DFT results

| Crystal | Case | Method | Remark | Result |
|---|---|---|---|---|
| clean (-111)-oriented monoclinic HfO2 surface | O atom (bonded to O and 2 Hf of the surface) of adsorbed atomic O, surface coverage 0.76 nm⁻² | r²SCAN ΔSCF on r²SCAN+rVV10 geometries | not checked against measurements | O 1s XPS shift due to initial-state effects, relative to O with 2 bonded H neighbors in H2O vapor 1.97 eV |
| amorphous HfO2 on an amorphous InGa3Zn2O8 substrate | O atom (bonded to 1 H at 0.96 Å, 1 Zn at 1.99 Å, 1 In at 2.17 Å and 1 Hf at 2.36 Å; bonded to the added H; 0.1 Å into the amorphous InGa3Zn2O8 from the interface) at a Ga vacancy with added 2 H (charge +2; spin moment 1 μB; 2.3 Å into the amorphous InGa3Zn2O8 from the interface) in a stack | PBEsol ΔSCF on HSE06 geometries | atoms' shifts narrowly missed their lab check; one small model of the interface; includes a wider rearrangement of the stack; an unsure alignment; atoms move off their sites; the passivant doesn't stay bonded at the defect | contribution of initial-state effects to the oxygen 1s XPS shift compared with the same atom without the defect 1.46 eV; final-state contribution to the O 1s core-level shift relative to the same atom without the defect 0.72 eV |
| 4H-SiC(1-100) with an overlayer of SiO2 | O atom (bonded to 1 C at 1.45 Å and 1 Si at 1.64 Å with an angle of 124°; 3.1 Å from the defect's centre; 1.1 Å into the amorphous SiO2 from the interface) at interstitial H (charge 0; spin moment 1 μB; 0.1 Å into the 4H-SiC from the interface) in a stack | PBEsol ΔSCF on HSE06 geometries | atoms' shifts narrowly missed their lab check; one small model of the interface | contribution of initial-state effects to the oxygen 1s XPS shift compared with the same atom without the defect 0.07 eV; final-state contribution to the O 1s core-level shift relative to the same atom without the defect 0.03 eV |
| clean Si(111) 2×2, adatom/rest-atom reconstructed | O atom (in ClMoO2; bonded to Mo, and to Si of the surface; one of 2 alike) of reacted MoO2Cl2 (split into ClMoO2 (on Si) and Cl (on Si)), surface coverage 0.65 nm⁻² | r²SCAN ΔSCF on r²SCAN+rVV10 geometries | not checked against measurements; the real surface's full reconstruction is left out; other products may be lower | initial-state component of the O 1s binding energy shift with respect to O bound to Mo in gaseous MoO2Cl2 -0.86 eV |